* BiPtTe in P3m1: r²SCAN density ρ 11.07 g/cm³, energy relative to competing phases -9 meV per atom, cohesive energy (E_coh) 3.77 eV per atom, density of states at the Fermi level 0.45 per eV per atom; vs experiment: BiPtTe (maslovite, Pa-3): density = 11.81 g/cm³
* Li2BeC in P63/mmc: r²SCAN+rVV10 density ρ 1.76 g/cm³, energy relative to competing phases 112 meV per atom, cohesive energy (E_coh) 3.74 eV per atom, density of states at the Fermi level 0.06 per eV per atom
* potassium pyrovanadate in P-1: r²SCAN density ρ 2.72 g/cm³, cohesive energy (E_coh) 4.98 eV per atom
* Rb2CuPdCl6 in P21: r²SCAN+rVV10 density ρ 3.52 g/cm³, energy relative to competing phases 32 meV per atom, cohesive energy (E_coh) 3.21 eV per atom
* Co2O2(SO4)·3H2O in P1, no spin: r²SCAN+rVV10 density ρ 3.02 g/cm³, cohesive energy (E_coh) 4.14 eV per atom
* Fe7P in Im-3m: r²SCAN density ρ 7.52 g/cm³, energy relative to competing phases 40 meV per atom, cohesive energy (E_coh) 4.60 eV per atom, density of states at the Fermi level 0.46 per eV per atom
* LuHfTi2Ge2 in P4/nmm: r²SCAN density ρ 8.72 g/cm³, energy relative to competing phases 27 meV per atom, cohesive energy (E_coh) 5.38 eV per atom, density of states at the Fermi level 0.48 per eV per atom
* Rb2CuHgCl6 in C2/c: r²SCAN+rVV10 density ρ 3.91 g/cm³, energy relative to competing phases 47 meV per atom, cohesive energy (E_coh) 2.86 eV per atom
* Cs3Sn2Br7 in I4/mmm: r²SCAN+rVV10 density ρ 4.09 g/cm³, energy relative to competing phases 9 meV per atom, cohesive energy (E_coh) 3.10 eV per atom
* Cs2NaSbBr6 in Fm-3m: r²SCAN+rVV10 density ρ 4.16 g/cm³, energy relative to competing phases 15 meV per atom, cohesive energy (E_coh) 2.93 eV per atom
* NaNbS2 in P63/mmc: r²SCAN density ρ 4.18 g/cm³, energy relative to competing phases -53 meV per atom, cohesive energy (E_coh) 4.79 eV per atom
* BaVF6 in P-1: r²SCAN+U density ρ 4.52 g/cm³, energy relative to competing phases -91 meV per atom
* Pd4AuIn6 in P4/mmm: PBE density ρ 9.95 g/cm³, energy relative to competing phases 38 meV per atom, cohesive energy (E_coh) 3.28 eV per atom, density of states at the Fermi level 0.36 per eV per atom
* SmInF6 in Imma: PBE density ρ 3.08 g/cm³, energy relative to competing phases 46 meV per atom
* Zr8H9 in F-43m: r²SCAN density ρ 5.70 g/cm³, energy relative to competing phases 71 meV per atom, cohesive energy (E_coh) 4.36 eV per atom, density of states at the Fermi level 0.56 per eV per atom
* CsPaS3 in P63/mmc: r²SCAN+rVV10 density ρ 4.66 g/cm³, cohesive energy (E_coh) 5.13 eV per atom
* Cu2TcI6 in R-3: r²SCAN+rVV10 density ρ 5.74 g/cm³, energy relative to competing phases 26 meV per atom, cohesive energy (E_coh) 2.81 eV per atom
* LaFe2As2 in I4/mmm: r²SCAN density ρ 7.03 g/cm³, energy relative to competing phases 57 meV per atom, cohesive energy (E_coh) 4.52 eV per atom, density of states at the Fermi level 0.33 per eV per atom
* Li2MgTiO4 in P4122: r²SCAN density ρ 3.51 g/cm³, energy relative to competing phases -4 meV per atom, cohesive energy (E_coh) 5.51 eV per atom
* UFeSi2 in Pnma: r²SCAN density ρ 8.93 g/cm³, cohesive energy (E_coh) 5.31 eV per atom, density of states at the Fermi level 0.29 per eV per atom
* KSn2Br5 in I4/mcm: r²SCAN+rVV10 density ρ 4.56 g/cm³, energy relative to competing phases -15 meV per atom, cohesive energy (E_coh) 3.05 eV per atom
* NaTm(SO4)2 in P21/m: r²SCAN density ρ 4.29 g/cm³, energy relative to competing phases -18 meV per atom
* Ba2Hf2Se5S in P21/m: r²SCAN+rVV10 density ρ 6.58 g/cm³, energy relative to competing phases 1 meV per atom, cohesive energy (E_coh) 5.42 eV per atom
* LaZn5 in P6/mmm: PBE density ρ 7.00 g/cm³, energy relative to competing phases 1 meV per atom, cohesive energy (E_coh) 1.94 eV per atom, density of states at the Fermi level 0.38 per eV per atom